First-principles data

Q: What does GGA-PBE give for SrZrGaSb in Amm2, no. 38?
A: The calculated band gap is 0.00 eV.

Task: estimate the RPBE result for ordered In0.5Ga0.5Se0.25Te0.75 in Fmm2, no. 42 (biaxial ε∥ = -1.5%, (100) plane).
Answer: energy relative to the unstrained cell 1.772 meV/atom and mean in-plane stress, positive in tension -0.579 GPa

Q: What does GGA-PBE give for ordered GeS0.25Se0.75 in Pm, no. 6?
A: The hole mass (harmonic mean over directions) is 0.597 m_e.

Task: estimate the PBE0 result for Ta2VNbO10 in Amm2, no. 38 (P = 10 GPa).
Answer: calculated smallest direct gap 4.184 eV